Calculated properties

BaMnFeP₂ in I4̄m2, tetragonal, (100) surface, 7.6 Å thick layer; r2SCAN+rVV10; work function: 3.29 eV
Rh₅CoAl₄, (110)-oriented film, about 8 Å thick, with nickel in place of the outermost aluminum; HSE (remark: doubtful); work function: 4.53 eV
LaIrSn₃ in I4mm, tetragonal, (100) surface, 7.1 Å thick layer; r²SCAN; work function: 4.15 eV
Hf₃TaSe₈ in P2/m, monoclinic, 2D slab, 1L; r2SCAN+SOC; work function: 5.04 eV
MnNiSn in F4̄3m, cubic, (110) surface, 10.2 Å thick layer; MS-B86bl; work function: 4.21 eV
HfPdSb in Pnma, orthorhombic, (010) surface, 6.5 Å thick layer; HSE; work function: 4.18 eV
Rh₃Ni in I4/mmm, tetragonal, (100) surface, 7.4 Å thick layer; HSE (remark: doubtful); work function: 4.91 eV
Nb₅Mo in Cmmm, orthorhombic, (010) surface, 20.5 Å thick layer; GGA-PBEsol; work function: 4.60 eV
BaZnAlSi₂ in I4̄m2, tetragonal, (100) surface, 4.4 Å thick layer; HSEsol; work function: 3.35 eV
Rh₃Sn in Pm3̄m, cubic, (111) surface, 11.3 Å thick layer; HSE; work function: 4.72 eV
InBi in P-6m2, (11-20) surface, 8.6 Å film; r2SCAN+SOC; work function: 4.10 eV
MgRhCuSn in F4̄3m, cubic, (110) surface, 11.1 Å thick layer; vdW-DF-cx; work function: 3.97 eV
Pt₃Ag₂, (0001)-oriented film, about 12 Å thick, with copper in place of the outermost platinum; HSE12s (remark: doubtful); work function: 4.29 eV
ZrTi₂Nb₆ in C2/m, monoclinic, (110) surface, 8.3 Å thick layer; HSE12s+SOC; work function: 3.71 eV
CoNi₂Sn₄ in C2/m, monoclinic, (001) surface, 10.0 Å thick layer; LDA; work function: 4.34 eV
W₃GeSi₅ in I4mm, tetragonal, (110) surface, 9.1 Å thick layer; N12; work function: 4.14 eV
Zn₂Ga₂Al₃ in C2/m, monoclinic, (100) surface, 5.7 Å thick layer; HSE03; work function: 4.36 eV
Hf₂Zn₂Ga in Cmmm, orthorhombic, (110) surface, 8.0 Å thick layer; mTASK; work function: 3.29 eV
BaLa₂Se₃ in P3̄m1, trigonal, (101̄0) surface, 11.3 Å thick layer; HSE12; work function: 3.39 eV
ZrTiGeSi₃ in C2, monoclinic, (100) surface, 8.7 Å thick layer; r²SCAN; work function: 4.06 eV
Ti₅In in Amm2, orthorhombic, (010) surface, 5.9 Å thick layer; r2SCAN+D3(BJ) (remark: doubtful: the cells may differ in a second way, such as a distortion that only some of them made, so their differences needn't come from the stated change); work function: 3.92 eV
Ca₂YAg in P4mm, tetragonal, (110) surface, 5.2 Å thick layer; r2SCAN+SOC; work function: 2.84 eV
Ca₄Ag₂Ga in R3̄m, rhombohedral, (101̄1) surface, 13.1 Å thick layer; r2SCAN+D3(BJ); work function: 2.68 eV
CoNi₂ in Immm, orthorhombic, (001) surface, 7.3 Å thick layer; HSE (remark: doubtful: the cells may be in different spin or electronic states, so their differences needn't come from the stated change); work function: 4.09 eV
BaSrZnAl in R3m, (11-20) surface, 6.7 Å film; HSE; work function: 2.87 eV
Ca2AuGa in Fm-3m, (110) surface, 10.2 Å film; GGA-PBEsol; work function: 3.15 eV
BaPt₃ in R3̄m, rhombohedral, (101̄0) surface, 7.9 Å thick layer; vdW-DF3-opt1; work function: 4.22 eV
Zr₃Co₂Cu in P4/mmm, tetragonal, (110) surface, 6.7 Å thick layer; r²SCAN; work function: 3.71 eV
Ta₃Pd in Cmmm, orthorhombic, (100) surface, 5.2 Å thick layer; mBEEF; work function: 3.89 eV
Pd₄P in I4₁/a, tetragonal, (001) surface, 5.6 Å thick layer; mBEEF; work function: 4.66 eV
Co₄Pt₃ in I4/mmm, tetragonal, (100) surface, 6.6 Å thick layer; r²SCAN; work function: 4.72 eV
Li₂CuSn₂, (001)-oriented film, around 10 Å in thickness; GGA-PBEsol; work function: 3.84 eV